r2SCAN+rVV10//rev-vdW-DF2 predicts that cyclo[CH(O)CH$_{2}$CHCHCHCH]_ad + O_ad → cyclo[CCHCH$_{2}$CH(O)CHCH]_ad + OH_ad on the (10-15) surface of Ru (remark: the same calculation in rev-vdW-DF2 missed its lab check) has an E$_{a}$ relative to separately adsorbed reactants of 1.44 eV.
r2SCAN+rVV10//rev-vdW-DF2 predicts that the reaction NH3* + F* → NH2* + HF* on Mo(111) (remark: the same calculation in rev-vdW-DF2 missed its lab check; a lower minimum lies just before the saddle) has an E$_{a}$ relative to separately adsorbed reactants of 0.87 eV.